First-principles data

PbCdLi$_{2}$Br$_{6}$ in #146
functional: TASK
calculated lowest direct bandgap: 4.487 eV

CdPb$_{4}$STe$_{4}$ in #166, uniaxial [1$\bar{1}$00] strain of +3%, laterally clamped
functional: r2SCAN0+SOC
calculated lowest direct bandgap: 1.143 eV
E$_{strain}$: 2.485 meV/atom
applied uniaxial stress (σ > 0 for tension): 0.858 GPa